Simulation summary

| compound | space group | theory | temperature coefficient of resistivity at 300 K [% per K] | electrical resistivity at 77 K [uOhm cm] | ρ_wire (8 nm, 300 K, best of three axes) [uOhm cm] | current-weighted electron mean free path at 300 K [nm] | Drude scattering time τ at 300 K [fs] | electronic contribution to the thermal conductivity at 300 K (Wiedemann–Franz law) [W/mK] |
|---|---|---|---|---|---|---|---|---|
| ScMo2AlC2 | P63/mmc | r2SCAN | 0.43 | 9.3 | 98 | 2.9 | 7.8 | 8.9 |